First-principles data

crystal; system; method; remark; projectile kinetic energy at 0.3 fs [eV]; projectile kinetic energy at 2.1 fs [eV]; projectile kinetic energy at 3.8 fs [eV]; projectile kinetic energy at 6 fs [eV]; projectile kinetic energy at 8.1 fs [eV]; projectile kinetic energy at 9.8 fs [eV]
pristine ruthenium (0001) surface; one impact of a neutral 5 eV H atom, target at 0 K, bombarded at normal incidence, line of incidence 0.77 Å from Ru in the surface plane and 1.30 Å from Ru 2.0 Å beneath it, depth zero at the highest host atom, negative on the vacuum side; r2SCAN molecular dynamics; "one trajectory, not a mean; leaves out the loss to the electrons, which may be larger"; 5.47; 6.68; 7.55; 2.93; 7.06; 6.43